DFT results

1. low-density amorphous structure of InGaZnO$_4$ at 5.53 grams per cubic centimetre, O atom (bonded to 1 In, 1 Ga and 2 Zn; 3.87 Å from the defect) at interstitial H (charge -1; as H on metal; nearest metals Ga at 1.7 Å, Ga at 2.0 Å, Zn at 2.9 Å, Ga at 2.9 Å and Ga at 3.4 Å): r²SCAN (remark: not checked against measurements; a learned potential made the glass; usually not the lowest form at this charge; includes a lasting rearrangement of the glass; without the cell's charged background, about 0.2 eV higher per unit of positive charge; with the core hole its sign may differ) initial-state O 1s core-level shift (CLS) from the mean O binding energy in the defect-free film 0.17 eV, initial-state contribution to the O 1s binding energy shift, referenced to the same atom with no defect present -0.17 eV